Simulation summary

## OH-terminated a-SiO$_{2}$, 4.1 OH/nm², etch step (*O)SiF3 + H2O(g) → *OH + SiF3(OH)(g) (H2O breaking the last Si-O back bond; once the site has reacted with 2 HF), at a site where one Si atom starts bonded to F at 1.57, F at 1.57, F at 1.57, O at 1.59 Å, 1.45 nm² cell
ωB97M-V//r2SCAN+rVV10 with a CCSD(T) cluster correction results
remark: not checked against measurements; one patch of a glass that a learned potential made; one site of one small amorphous model; the surface is metastable, as it has a lower form
pre-reaction adsorption energy, negative for a bound state: -0.79 eV
E$_{rxn}$, isolated reactants to isolated products: 0.33 eV
final-state energy before desorption, relative to the separated reactants: -0.29 eV
product desorption energy: 0.62 eV

## glassy InGaZnO$_{4}$, O atom (bonded to 2 In, 1 Ga and 1 Zn; 2.80 Å from the defect) at an O vacancy holding one H (charge +1; as H on metal; the missing O was bonded to 3 In and 1 Ga; nearest metals Ga at 1.9 Å, In at 2.2 Å, In at 2.4 Å, In at 2.6 Å and Ga at 3.6 Å)
DFT-r2SCAN results
remark: not checked against measurements; a learned potential made the glass; without the cell's charged background, about 0.2 eV higher per unit of positive charge; with the core hole its sign may differ
initial-state O 1s core-level shift (CLS) from the mean O binding energy in the defect-free film: -0.33 eV
initial-state ΔBE(O 1s) vs. the same atom without the defect: 0.16 eV